First-principles data

PBEsol on HSE06 geometries run on wurtzite AlN in P63mc, Ca on Al's site next to Mg on Al's site, charge +1, spin 3/2, about Cs symmetry, nucleus: Al with 4 N at 1.86 to 1.90 Å, 5.24 Å from the atom with the most spin, mean of 2 alike (remark: a state with opposed spins is lower; the ground state is unsure) finished: quadrupole coupling eQVzz/h of ²⁷Al = 4.58 MHz, net spin on the atom (in its Voronoi cell) = -0.001 electrons